Calculated properties

compound  space group  theory  result
C12H32Br2CuO10  P-1  DFT-HSE06  max abs(m) in Cu atomic spheres 0.67 μ_B
VO(HPO4)·4H2O  P-1  DFT-HSE06  max abs(m) in V atomic spheres 0.72 μ_B; max abs(m) in O atomic spheres 0.12 μ_B
Fe2RhBr8  Cm  DFT-HSE06  max abs(m) in Fe atomic spheres 3.89 μ_B; max abs(m) in Br atomic spheres 0.19 μ_B
Na2TlCdF8  Pmmm  DFT-HSE06  max abs(m) in F atomic spheres 0.30 μ_B
CaTi2O4  I41/a  DFT-HSE06  max abs(m) in Ti atomic spheres 0.68 μ_B
AgRhO3  R-3  DFT-HSE06  max abs(m) in Rh atomic spheres 0.56 μ_B; max abs(m) in O atomic spheres 0.32 μ_B; max abs(m) in Ag atomic spheres 0.14 μ_B
La3TiO6  Cmc21  DFT-HSE06  max abs(m) in Ti atomic spheres 0.63 μ_B
Li3NiFe3O8  R-3m  DFT-HSE06  max abs(m) in Fe atomic spheres 4.03 μ_B; max abs(m) in O atomic spheres 0.33 μ_B